Compound, Symmetry, Theory, Electron effective mass m* [m₀]
monoclinic Ga2F3, C2/m, r2SCAN-L, 0.66